DFT results

AuCuTe2 (space group #156); PBEsol; average DOS within approximately ±0.2 eV of the Fermi level: 0.660 states/eV per atom; average Fermi velocity: 5.644 10⁵ m/s; Voigt–Reuss–Hill shear modulus: 8.57 GPa; isotropic Young's modulus in the Voigt–Reuss–Hill (VRH) scheme: 24.59 GPa; stiffness matrix element C11: 64.47 GPa; stiffness matrix element C12: 56.82 GPa
AlGa2NAs2 (space group #156); r2SCAN; formation energy from the elements: -0.25 eV/atom